Computed values

| Formula | Symmetry | Method | Isotropic aggregate V$_P$ [km s⁻¹] | Polycrystalline transverse sound velocity [km s⁻¹] | Debye temperature Θ$_D$ from the average sound velocity [K] | measured |
|---|---|---|---|---|---|---|
| orthorhombic FePd$_6$Au$_5$ | Cmmm | GGA-PBEsol | 4.118 | 1.820 | 246.0 | - |
| rhombohedral ordered RhAsTe$_{0.75}$Se$_{0.25}$ | R3 | GGA-PBEsol | 5.380 | 3.082 | 382.6 | - |
| spinel titanium disulfide | - | SG4 | 5.279 | 3.075 | 384.9 | TiS2 (P-3m1): Debye temperature 234 K (powder, calorimetric, from T^3 term, counting one atom per formula unit, low-temperature heat capacity) |
| tetragonal LaRhGa$_4$SiGe | P4mm | HSE06 | 4.610 | 2.331 | 293.6 | - |